Simulation summary

Formula  Symmetry  System  Theory  Remark  Result
CsCl-type LaTl  Pm3̄m, No. 221  (110) surface plane, film thickness 5.5 Å  DFT-HSE06  -  density of states N(E) averaged over approximately EF ± 0.2 eV 0.765 states/eV per atom
Ga₂AlB₂As₅  R3m, No. 160  (112̄0) surface plane, film thickness 7.5 Å  DFT-HSE06  doubtful: it includes the strain energy of another functional's geometry  γ_surf 0.52 J m-2
BaSrY₂O₅  Cm, No. 8  -  MACE-MPA-0 (machine-learned potential)  -  E_f -3.22 eV/atom
Al₄NP₂As  Cm, No. 8  Vac_P× defect (site 2 of 2), supercell size: 32 atoms  DFT-PBEsol  doubtful: the moment doesn't fit the electron count, so bands are partly filled on this k-mesh  net spin magnetisation per cell 0.779 μ_B; maximum site-projected spin moment 0.070 μ_B
Hf₃Mo₂Pd  Cmmm, No. 65  (010) surface plane, film thickness 13.7 Å  MACE-MPA-0 (machine-learned potential)  -  γ_surf 2.30 J m-2
KTlS  P2₁/m, No. 11  (100) surface plane, film thickness 11.1 Å  r2SCAN+SOC  -  CBM depth below vacuum 1.73 eV
Pb₄SnSe₄Te  Cm, No. 8  -  DFT-r2SCAN  -  lattice constant a 7.615 Å; b-axis length 4.397 Å; c-axis lattice parameter 18.12 Å
ZrTi₂Se₆  -  Vac_Se× defect (next to 1 Ti and 2 Zr) in a sheet, supercell size: 27 atoms  r2SCAN+D3(BJ)  -  workfunction 5.10 eV